We ran r2SCAN on CaLa3Sn12 [P4/mmm] and found that its ωp is 5.99 eV, its rms Fermi velocity ⟨v_F²⟩^(1/2) is 8.28 ×10⁵ m/s, its product of resistivity and mean free path is 12.5 ×10⁻¹⁶ Ω m², its minimum plasma frequency is 5.90 eV, its maximum plasma frequency is 6.15 eV and its ρ × λ (best axis) is 12.0 ×10⁻¹⁶ Ω m².
We ran r2SCAN on BaSr4Al9 [R-3m] and found that its ωp is 3.04 eV, its rms Fermi velocity ⟨v_F²⟩^(1/2) is 4.62 ×10⁵ m/s, its product of resistivity and mean free path is 26.5 ×10⁻¹⁶ Ω m², its minimum plasma frequency is 1.61 eV, its maximum plasma frequency is 3.55 eV and its ρ × λ (best axis) is 20.3 ×10⁻¹⁶ Ω m².